Formula; Symmetry; System; Method; Remark; Result
tetragonal YNiGe; P4/nmm, no. 129; -; MACE-MPA-0 (machine-learned potential); -; compression modulus 93 GPa
fluorite-type MgF2; -; -; DFT-PBEsol; -; energy relative to the rutile phase 137.1 meV/atom
orthorhombic BaGa2Te4; Cccm, no. 66; on the lattice of SrGa2Te4; DD-PBE0; -; computed VBM–CBM gap 1.15 eV
rhombohedral RbCd4P2Bi; R-3m, no. 166; -; DFT (r2SCAN); without LO-TO splitting; ω_max(Γ) 263 cm^-1
rhombohedral PtNi3O6; R3, no. 146; -; r2SCAN+rVV10; -; ΔHf -1.01 eV atom⁻¹
Al2GeO5; Cmcm; -; DFT (r2SCAN); -; mean atomic volume 9.9 Å³/atom
orthorhombic Rb2AuCl; Cmcm, no. 63; -; TM; -; computed lowest direct bandgap 0.232 eV
monoclinic AsSeCl; P21/m, no. 11; -; DFT (LDA); -; "harmonic average of the effective mass of holes over crystal directions 1.275 m_e; Hill shear modulus 17.42 GPa; Young's modulus (Voigt–Reuss–Hill average) 44.56 GPa; Hill-averaged Poisson ratio 0.279"
monoclinic Sb2SeS3; Cm, no. 8; -; r2SCAN+D3(BJ); -; ΔHf -0.30 eV atom⁻¹
triclinic Zn3CdSSe2Te; P1, no. 1; +1.6% uniaxial strain along [001]; DFT (LDA); -; computed VBM–CBM gap 0.74 eV
rhombohedral Sr2AgCu; R3m, no. 160; -; DFT-PBEsol; -; compression modulus 24 GPa
tetragonal Ga3Al4As7; I-4m2, no. 119; -; TPSS; -; computed lowest direct bandgap 1.366 eV
hexagonal WCo5; P-62m, no. 189; -; EAM (force field); -; lowest zone-centre optic mode frequency (negative when imaginary) 114.4 cm^-1
cubic RuCuZn2; Fm-3m, no. 225; -; PBEsol+DMFT; -; computed VBM–CBM gap 0.00 eV
rhombohedral MgGeN2; R3m, no. 160; -; DFT (r2SCAN); -; electron band mass 0.16 m_e
monoclinic SrCaSn4Se6; C2/m, no. 12; -; rMS-RPBEl; -; ΔHf -0.88 eV atom⁻¹